Simulation summary

| Formula | Case | Theory | Remark | Overall reaction energy, products separated [eV] | ΔE(ads. products), pre-desorption reaction energy [eV] | Desorption energy of the gaseous product [eV] |
|---|---|---|---|---|---|---|
| OH-terminated amorphous InGaZnO₄ (6.9 OH/nm²) | reaction O-H* + O-SiH3* → (O)2SiH2* + H2 (later ligand exchange; following O-H* + SiH3(NiPr2) → O-SiH3* + HNiPr2; the grafted Si is bonded to one O of the surface), 1.16 nm² cell | ωB97M-V//r²SCAN+rVV10 | not checked against measurements; may be largely strain; one patch of a glass that a learned potential made | -0.70 | -0.79 | 0.09 |